1. Nb2SrKO6 [P4/mmm]: r²SCAN+rVV10 density 5.27 g/cm3, signed distance to the hull of all other phases (positive above) -18 meV/atom, cohesive energy per atom 6.39 eV per atom, density of states at the Fermi level 0.18 per eV per atom
2. MnSiO3 [C2/c]: r²SCAN+U density 3.75 g/cm3, signed distance to the hull of all other phases (positive above) 5 meV/atom; vs experimental value: MnSiO3 (rhodonite, P-1): density 3.7 g/cm³
3. HgCu2SiTe2Se2 [C2]: r²SCAN+rVV10 density 6.44 g/cm3, signed distance to the hull of all other phases (positive above) 31 meV/atom, cohesive energy per atom 3.25 eV per atom
4. Sr4Cd3Si5 [P63/mmc]: r2SCAN density 4.45 g/cm3, signed distance to the hull of all other phases (positive above) 31 meV/atom, cohesive energy per atom 3.22 eV per atom, density of states at the Fermi level 0.39 per eV per atom
5. GaCoFeV [F-43m]: r2SCAN density 8.25 g/cm3, signed distance to the hull of all other phases (positive above) 23 meV/atom, cohesive energy per atom 4.45 eV per atom, density of states at the Fermi level 0.35 per eV per atom
6. 2H-TaSe2 [P63/mmc]: optB86b-vdW density 8.43 g/cm3, signed distance to the hull of all other phases (positive above) 5 meV/atom, density of states at the Fermi level 0.93 per eV per atom; vs experimental value: density 8.66 g/cm³ (2H)
7. In3Se [R-3m]: r²SCAN+rVV10 density 6.73 g/cm3, signed distance to the hull of all other phases (positive above) 50 meV/atom, cohesive energy per atom 2.94 eV per atom, density of states at the Fermi level 0.35 per eV per atom
8. Ga2BiSb [I-42d]: r²SCAN+rVV10 density 6.52 g/cm3, signed distance to the hull of all other phases (positive above) 6 meV/atom, cohesive energy per atom 2.95 eV per atom, density of states at the Fermi level 0.00 per eV per atom
9. ordered MgTe0.5S0.5 [R3m]: r²SCAN+rVV10 density 3.14 g/cm3, signed distance to the hull of all other phases (positive above) 97 meV/atom, cohesive energy per atom 3.57 eV per atom
10. CrAl2Li3O6 [C2/m]: r²SCAN+U density 3.73 g/cm3, signed distance to the hull of all other phases (positive above) 6 meV/atom
11. L12 Ni3Fe [Pm-3m]: r2SCAN density 8.87 g/cm3, signed distance to the hull of all other phases (positive above) -29 meV/atom, cohesive energy per atom 4.79 eV per atom, density of states at the Fermi level 0.61 per eV per atom
12. orthorhombic perovskite ScYO3: r2SCAN density 4.93 g/cm3, signed distance to the hull of all other phases (positive above) 15 meV/atom, cohesive energy per atom 7.19 eV per atom; vs experimental value: density 4.931 g/cm³ (perovskite, from unit-cell volume)
13. AlGaO3 [R32]: r2SCAN density 5.30 g/cm3, signed distance to the hull of all other phases (positive above) 20 meV/atom, cohesive energy per atom 5.67 eV per atom
14. Cd3SrO4 [Imm2]: r2SCAN density 6.18 g/cm3, signed distance to the hull of all other phases (positive above) 81 meV/atom, cohesive energy per atom 3.66 eV per atom
15. Au2La3N [Cmcm]: r²SCAN+rVV10 density 8.88 g/cm3, signed distance to the hull of all other phases (positive above) 38 meV/atom, cohesive energy per atom 5.26 eV per atom, density of states at the Fermi level 0.58 per eV per atom
16. Be2Si2Sb3P [C2]: r2SCAN density 4.37 g/cm3, signed distance to the hull of all other phases (positive above) 63 meV/atom, cohesive energy per atom 3.55 eV per atom
17. TlHClF [Ima2]: optB86b-vdW density 5.21 g/cm3, signed distance to the hull of all other phases (positive above) 22 meV/atom
18. Ti3Sr2O8 [C2/m]: r2SCAN density 4.29 g/cm3, signed distance to the hull of all other phases (positive above) 46 meV/atom, cohesive energy per atom 6.48 eV per atom
19. zinc blende CdTe: r²SCAN+rVV10 density 5.72 g/cm3, signed distance to the hull of all other phases (positive above) -292 meV/atom, cohesive energy per atom 2.42 eV per atom; vs experimental value: density 5.86 g/cm³ (cubic), cohesive energy 2.06 eV per atom (heats of formation)
20. FeMg6O8 [Fm-3m]: r2SCAN density 3.72 g/cm3, signed distance to the hull of all other phases (positive above) 20 meV/atom, cohesive energy per atom 5.17 eV per atom
21. Ga2Ca5As6 [Pbam]: r2SCAN density 4.22 g/cm3, signed distance to the hull of all other phases (positive above) -16 meV/atom, cohesive energy per atom 3.69 eV per atom; vs experimental value: density 4.218 g/cm³ (orthorhombic, X-ray density)
22. TaCu3Te2Se2 [Cmm2]: r2SCAN density 6.61 g/cm3, signed distance to the hull of all other phases (positive above) 2 meV/atom, cohesive energy per atom 4.12 eV per atom
23. CrB-type YSi: r²SCAN+rVV10 density 4.50 g/cm3, signed distance to the hull of all other phases (positive above) -79 meV/atom, cohesive energy per atom 5.50 eV per atom, density of states at the Fermi level 0.47 per eV per atom; vs experimental value: density 4.5 g/cm³ (Bf)
24. SnNd2I2 [R-3m]: r2SCAN density 5.56 g/cm3, signed distance to the hull of all other phases (positive above) -28 meV/atom
25. SnRuPr [Pnma]: r2SCAN density 8.71 g/cm3, signed distance to the hull of all other phases (positive above) 54 meV/atom, density of states at the Fermi level 0.58 per eV per atom
26. Nb2AsO6F [Imma]: r2SCAN density 4.51 g/cm3, signed distance to the hull of all other phases (positive above) 327 meV/atom, cohesive energy per atom 5.58 eV per atom
27. AlMg2CuS4 [I-42m]: r2SCAN density 2.71 g/cm3, signed distance to the hull of all other phases (positive above) 30 meV/atom, cohesive energy per atom 4.13 eV per atom
28. SnPt2Li2 [P-1]: r²SCAN+rVV10 density 11.47 g/cm3, signed distance to the hull of all other phases (positive above) 35 meV/atom, cohesive energy per atom 4.41 eV per atom, density of states at the Fermi level 0.24 per eV per atom
29. Mo4O11 [Pc]: r²SCAN+U density 4.03 g/cm3, signed distance to the hull of all other phases (positive above) 4 meV/atom
30. As6O6S2 [P-1]: r2SCAN density 3.38 g/cm3, signed distance to the hull of all other phases (positive above) 151 meV/atom, cohesive energy per atom 3.67 eV per atom
31. CaZnTeS [R3m]: r2SCAN density 3.64 g/cm3, signed distance to the hull of all other phases (positive above) 188 meV/atom, cohesive energy per atom 3.52 eV per atom
32. ordered Hf2In2.5Al0.5 [P4/m]: r2SCAN density 10.42 g/cm3, signed distance to the hull of all other phases (positive above) 30 meV/atom, cohesive energy per atom 4.37 eV per atom, density of states at the Fermi level 0.47 per eV per atom